Computed values

Compound & Space group & Case & Method & Conduction band minimum below the vacuum level [eV] \\
\hline
Ge4SSeTe2 & Cm & (010) slab, 6.0 Å film & PBE & 4.12 \\